Computed values

When an O atom (bonded to 1 Ga and 2 Zn; 3.67 Å from the defect) at interstitial H (charge -1; as H on metal; nearest metals In at 1.7 Å, Ga at 2.7 Å, Zn at 3.0 Å, Zn at 3.3 Å and Ga at 3.5 Å) in a-InGaZnO4 (low density, 5.24 g/cc) is calculated with LAK on r2SCAN geometries (remark: such values missed their lab check; a learned potential made the glass; usually not the lowest form at this charge), the ¹⁷O QCC (C_Q) is -4.07 MHz.